First-principles data

hydroxylated hexagonal La2O3(0001), with 10.0 OH per nm², reaction O-H* + TaCl5 → O-TaCl4* + HCl (first ligand exchange), 1.20 nm² cell by rev-vdW-DF2//r2SCAN+rVV10 (remark: r2SCAN+rVV10 missed its lab check on barriers; a higher saddle may lie on the way; the saddle covers only a later part of the step; the saddle may be that of another motion) -> transition-state energy (relative to the separated reactants) -2.22 eV
Si36O75H6 model of amorphous SiO2 with a 1:6 OH-to-Si ratio, reaction Si-OH + CH3OH → Si-OCH3 + H2O of one molecule with one Si-OH bond, for one reaction site picked to give a low-energy transition state, where O joining 1 H and 1 Si at 121° is displaced from Si bonded to 4 O, breaking a 1.61 Å bond by r2SCAN on r2SCAN+rVV10 geometries (remark: barely checked against measurements; the glass is a bond-switching model; probably about 0.2 eV too low, to judge by coupled cluster on molecules; the highest of 2 saddles; includes a lasting rearrangement of the glass) -> transition-state energy (relative to the free gas and the empty glass) 0.98 eV
amorphous silicon oxycarbide with 9% C and no H (modelled as Si42C10O64), reaction Si-C + H2S → Si-SH + H-C of one molecule with one Si-C bond, lowest found in a search over such bonds by rev-vdW-DF2 on r2SCAN+rVV10 geometries (remark: barely checked against measurements; the glass is a bond-switching model; probably about 0.2 eV too low, to judge by coupled cluster on molecules) -> transition-state energy (relative to the free gas and the empty glass) 1.46 eV
Ge(111), with one Cl on each top Ge atom, etch step (*Ge)3GeCl + Cl(g) → (*Ge)2GeCl2 + *Ge• (Cl• breaking the Ge-Ge back bond), 1.25 nm² cell by rev-vdW-DF2//r2SCAN+rVV10 (remark: r2SCAN+rVV10 missed its lab check on barriers; a barrierless path may exist; a lower path may exist; its electronic state is in doubt; semilocal DFT tends to lower or remove radicals' barriers; the saddle may be that of another motion; without the halogen atom's spin-orbit coupling) -> transition-state energy (relative to the separated reactants) -0.37 eV
bixbyite In2O3(111) with a bridging hydroxyl coverage of 3.4 OH/nm², reaction O-InMe2* + O3 → O-InMe(OOOMe)* (oxidant's insertion; following O-H* + InMe3 → O-InMe2* + CH4; the grafted In is bonded to one O and one OH of the surface), 1.78 nm² slab cell by r2SCAN+rVV10 (remark: not checked against measurements; a barrierless path may exist; one determinant describes ozone poorly; the saddle may be that of another motion) -> transition-state energy (relative to the separated reactants) -0.91 eV, reverse barrier (from an intermediate) 2.20 eV
amorphous hydrogenated silicon carbide (a-SiC:H) containing 42 at.% hydrogen (Si40C44H60 model), reaction Si-Si + CH3OH → Si-OCH3 + H-Si of one molecule with one Si-Si bond, reaction at one typical bond 2.47 Å long, with 3 C and 1 Si around the attacked silicon and 3 C and 1 Si around the outgoing one, whose remaining bonds lie 94°, 119° and 126° from the reacting bond by r2SCAN+rVV10 (remark: barely checked against measurements; the glass is a bond-switching model; probably about 0.2 eV too low, to judge by coupled cluster on molecules) -> transition-state energy (relative to the free gas and the empty glass) 2.86 eV, activation barrier (from the molecule's lowest state beside the bond) 0.91 eV
amorphous GeS2, reaction Ge-S + NH3 → Ge-NH2 + H-S of one molecule with one Ge-S bond, at one 2.15 Å bond picked for a low transition state, with the attacked Ge bonded to 3 S, and the leaving S to 2 Ge at an angle of 105° to the bond by rev-vdW-DF2 on r2SCAN+rVV10 geometries (remark: barely checked against measurements; a learned potential made the glass; probably about 0.2 eV too low, to judge by coupled cluster on molecules; the highest of 2 saddles) -> transition-state energy (relative to the free gas and the empty glass) -0.16 eV, activation barrier (from the molecule's lowest state beside the bond) 1.57 eV
a-Si:H with 10 at.% H (H12Si108 model), reaction Si-Si + HCl → Si-Cl + H-Si of one molecule with one Si-Si bond, at one 2.29 Å bond selected for its low-energy transition state, attacked Si coordinated to 4 Si, leaving Si to 4 Si at 62°, 111° and 138° to that bond by PBE0-D3(BJ) on r2SCAN+rVV10 geometries (remark: barely checked against measurements; a learned potential made the glass; some cells of the glass have a lower form; probably about 0.2 eV too low, to judge by coupled cluster on molecules; the attacked bond doesn't fully break) -> transition-state energy (relative to the free gas and the empty glass) -0.07 eV
vitreous ZnSnO3, reaction Sn-O + NH3 → Sn-NH2 + H-O of one molecule with one Sn-O bond, typical-bond average, N = 3 by PBE0-D3(BJ) on r2SCAN+rVV10 geometries (remark: barely checked against measurements; a learned potential made the glass; probably about 0.2 eV too low, to judge by coupled cluster on molecules; the search is unsure in glasses with a metal; at some sites the attacked bond doesn't fully break; a higher saddle may lie on the way; at some sites the energy may include a settling of the glass; at some sites it includes a lasting rearrangement of the glass) -> transition-state energy (relative to the free gas and the empty glass) 2.34 eV
NH2/NH-terminated β-Si3N4(0001) (6.0 NH2/nm², 6.0 NH/nm²), etch step (*N)2(*NH)Si(CH3) + HCl(g) → (*N)2(*NH)SiCl + CH4(g) (HCl replacing CH3), periodic slab with a lateral area of 1.50 nm² by r2SCAN+rVV10 (remark: this method missed its lab check on barriers; a higher saddle may lie on the way; the saddle may be that of another motion) -> transition-state energy (relative to the separated reactants) 0.94 eV, reverse barrier (from the adsorbed products) 2.37 eV
vitreous CaMgSi2O6, reaction Si-O + NH3 → Si-NH2 + H-O of one molecule with one Si-O bond, lowest among the bonds of this kind examined by rev-vdW-DF2 on r2SCAN+rVV10 geometries (remark: barely checked against measurements; a learned potential made the glass; probably about 0.2 eV too low, to judge by coupled cluster on molecules; the search is unsure in glasses with a metal) -> transition-state energy (relative to the free gas and the empty glass) 1.15 eV
vitreous Si4O5N2, reaction Si-N + H2 → Si-H + H-N of one molecule with one Si-N bond, lowest among the bonds of this kind examined by r2SCAN on r2SCAN+rVV10 geometries (remark: barely checked against measurements; a learned potential made the glass; probably about 0.2 eV too low, to judge by coupled cluster on molecules) -> transition-state energy (relative to the free gas and the empty glass) 1.32 eV